Formula	Space group	Case	Functional	CQ(⁶⁹Ga) [MHz]	net spin within the atom's Voronoi cell [electrons]
wurtzite GaN	#186	As–Zn defect pair (AsN–ZnGa), charge 0, spin 1/2, about Cs symmetry, nucleus: Ga with 3 N at 1.92 to 1.94 Å and 1 As at 2.28 Å, 2.28 Å from the atom with the most spin, mean of 2 alike	PBEsol on HSE06 geometries	10.3	0.015
beta-Ga₂O₃	-	Li–N defect pair (LiGa–NO), charge +2, spin 1/2, on the Ga site with 4 O at a mean 1.84 Å and the O site with 3 Ga at a mean 1.87 Å, about C1 symmetry, nucleus: Ga with 6 O at 1.91 to 2.17 Å, 3.03 Å from the atom with the most spin	DD-PBE0 on HSE06 geometries	-15.9	0.008